Calculations on Cs4SrCaMg2Bi4 [I-42m, #121] with HSEsol yield a theoretical band gap of 1.05 eV.

Calculations on the (10-11) surface of Au6Cu7 [R-3m] (4.2 Å film) with DFT (r2SCAN) (remark: doubtful) yield a density of states within about 0.2 eV of the Fermi level of 0.301 states/eV per atom.

With hybrid DFT (HSE06), we obtain for Si substituting for B in MnB2GeO6 [R-3] (1 in 8) a substitution energy of 2.21 eV.

With PBEsol+SOC, we obtain for neutral Sb on the Mn site in LiMnSb [P4/nmm, #129] (supercell size: 24 atoms) a net spin moment of the cell of 3.998 μB, a largest spin moment on one atom of 3.873 μB and a largest orbital moment on one atom, in size of 0.042 μB.

Calculations on the GeSi5 (010) surface [P2_1/m, #11] (slab thickness 7.7 Å, H-passivated) with hybrid DFT (HSE06) yield a theoretical band gap of 1.82 eV.

With hybrid DFT (HSE06), we obtain for L21 MnCo2Al a theoretical band gap of 0.00 eV.

Calculations on InGa3Al2Te6 [Cm, #8] with HSE06+D3 yield a theoretical band gap of 1.84 eV.

With DFT (LDA), we obtain for a neutral vacancy on the Sn sublattice (8-fold site) in In5Ga2Sn4 [C2/m, #12] (supercell size: 33 atoms) a density of states within about 0.4 eV of the Fermi level of 0.478 states/eV per atom.

With DFT (r2SCAN), we obtain for Cd substituting for Mn in Nb3MnS6 [P6_322, #182] (1 in every 4 substituted) a density of states within about 0.4 eV of the Fermi level of 0.352 states/eV per atom, a spin polarisation near the Fermi level of 38.49 %, a net spin moment of the cell of 12.51 μB and a largest spin moment on one atom of 4.245 μB.

With DFT (r2SCAN), we obtain for NbCoP [P-62m, #189] a theoretical band gap of 0.00 eV.

Calculations on Sr4Ir2O9 [P-3m1, #164] with DFT (r2SCAN) yield an energy of formation of -2.09 eV/atom.

Calculations on In substituting for Al in CaAu8Al4 [C2/m, #12] (1 in every 8 substituted) with AM05 yield a density of states within about 0.4 eV of the Fermi level of 0.326 states/eV per atom.